DFT results

N-doped SiGe (F-43m, 3.7×10²⁰ cm⁻³, 1.56% of Si sites substituted), ordered alloy, periodic array of neutral dopants, at the undoped r2SCAN lattice, site symmetry -43m; r²SCAN (remark: not checked against measurements); interatomic distance from N averaged over its first nearest neighbors (1NN): 2.142 Å; displacement of the N atom from its ideal lattice site: 0.00 Å; ⟨d_NN⟩ of the replaced atom in the pure host: 2.402 Å
Si (Fd-3m) with N on 1.85% of the Si sites (9.2×10²⁰ cm⁻³), periodic array of neutral dopants, at the undoped r2SCAN lattice, site symmetry 3m; r²SCAN (remark: not checked against measurements; another form is close in energy, and other methods may prefer it); interatomic distance from N averaged over its first nearest neighbors (1NN): 2.181 Å; shortest nearest-neighbour bond length at the nitrogen atom: 1.867 Å; maximum nearest-neighbor (NN) distance d_max of N: 3.124 Å; displacement of the N atom from its ideal lattice site: 0.53 Å; net magnetic moment per dopant: 0.93 μB; ⟨d_NN⟩ of the replaced atom in the pure host: 2.357 Å